{"compound": "LuInSe2", "space_group": "R-3m", "method": "r2SCAN+rVV10", "theoretical direct gap E_g^dir [eV]": 1.86}
{"compound": "2H-barium nickelate", "space_group": "P63/mmc", "method": "r2SCAN meta-GGA", "theoretical direct gap E_g^dir [eV]": 1.73}
{"compound": "NaYTe2", "space_group": "R-3m", "method": "HSE06 hybrid DFT", "theoretical direct gap E_g^dir [eV]": 2.98}
{"compound": "delafossite copper indium oxide", "space_group": "R-3m", "method": "HSE06 hybrid DFT", "theoretical direct gap E_g^dir [eV]": 2.64}
{"compound": "LiTm2AsS2", "space_group": "P-3m1", "method": "HSE06 hybrid DFT", "remark": "4f levels left out", "theoretical direct gap E_g^dir [eV]": 2.21}
{"compound": "SnSiS3", "space_group": "P21/c", "method": "r2SCAN+rVV10", "theoretical direct gap E_g^dir [eV]": 2.61}
{"compound": "ZnBeSe2", "space_group": "Pna21", "method": "HSE06 hybrid DFT", "theoretical direct gap E_g^dir [eV]": 3.70}
{"compound": "BaYCuPo3", "space_group": "Cmcm", "method": "HSE06 hybrid DFT", "theoretical direct gap E_g^dir [eV]": 1.34}
{"compound": "K3Na(SO4)2", "space_group": "P-3m1", "method": "HSE06 hybrid DFT", "theoretical direct gap E_g^dir [eV]": 7.57}
{"compound": "ScHfF7", "space_group": "P42mc", "method": "r2SCAN meta-GGA", "theoretical direct gap E_g^dir [eV]": 6.25}
{"compound": "Sr3WN4", "space_group": "Pbca", "method": "HSE06 hybrid DFT", "theoretical direct gap E_g^dir [eV]": 3.45}
{"compound": "Zn2GeS4", "space_group": "I-42m", "method": "HSE06 hybrid DFT", "theoretical direct gap E_g^dir [eV]": 3.65}
{"compound": "Na4Th3Te8", "space_group": "R-3m", "method": "HSE06 hybrid DFT", "theoretical direct gap E_g^dir [eV]": 1.56}
{"compound": "Cs3Li2F5", "space_group": "I4/mmm", "method": "r2SCAN meta-GGA", "theoretical direct gap E_g^dir [eV]": 6.69}
{"compound": "tetragonal barium tetrafluorostannate", "method": "HSE06 hybrid DFT", "theoretical direct gap E_g^dir [eV]": 4.51}
{"compound": "K2Tl10U3O15", "space_group": "C2/m", "method": "HSE06 hybrid DFT", "theoretical direct gap E_g^dir [eV]": 2.80}